{"compound": "Si2Cl6 adsorbed on the fluorinated α-Al2O3(0001) surface with a bridging F density of 15.3 nm⁻²", "system": "molecular adsorption, coverage 0.73 nm⁻²", "method": "r2SCAN+rVV10", "shortest nonbonded distance from adsorbate Cl to surface F [Å]": 3.16, "largest change in Si-Si bond length on adsorption [Å]": 0.029, "largest change in Si-Cl bond length on adsorption [Å]": 0.004}
{"compound": "SiCl4 adsorbed on Si(100)-(2×1), with one F on each dimer atom", "system": "coverage 0.85 per nm², intact", "method": "r2SCAN+rVV10", "shortest nonbonded distance from adsorbate Cl to surface F [Å]": 3.05, "largest change in Si-Cl bond length on adsorption [Å]": 0.011}